Calculated properties

According to r2SCAN+rVV10, a 4-atom Ta nanocluster on the (101) face of α-cristobalite SiO2 carrying 2.4 Me3SiO groups/nm² and 2.4 OH groups/nm² (minimum-energy piled-up or vertical arrangement) (remark: may include a change of the surface itself; an atom lies within the surface) has a shortest Ta-Ta distance within the cluster of 2.51 Å, a shortest distance to a surface H atom of 2.26 Å, a net Bader charge on the cluster of 0.53 e, a net Hirshfeld spin moment on the cluster of 0.0 μB and an adhesion energy against the free cluster frozen in this shape (positive if bound) of 1.87 eV.
According to r2SCAN+rVV10, a 3-atom Ta cluster on monolayer 1T-SnS2 (lowest form found, including any reaction with the surface) (remark: it reacts with the surface, and a lower structure may well be missing) has a shortest Ta-Ta distance within the cluster of 3.13 Å, a shortest distance to a surface S atom of 2.14 Å, a net Bader charge on the cluster of 5.51 e, a net Hirshfeld spin moment on the cluster of 0.6 μB and an adhesion energy against the free cluster frozen in this shape (positive if bound) of 21.97 eV.